DFT results

- reaction Rh(EtCp)(cod)* → Rh(cyclo[C(CHCH3)CHCHCHCH])(cod)* + H* on Rh(100), cod: 1,5-cyclooctadiene: r2SCAN+rVV10//rev-vdW-DF2 (remark: the same calculation in rev-vdW-DF2 missed its lab check; an adsorbed state has a lower form, perhaps behind a barrier) activation barrier relative to the adsorbed reactant 0.18 eV